| formula | symmetry | method | film's extinction coefficient k at 365 nm | film's refractive index n at 365 nm |
|---|---|---|---|---|
| Hf3CoRh2Bi3 | #119 | r2SCAN with the gap of HSE06, with independent particles | 2.77 | 4.12 |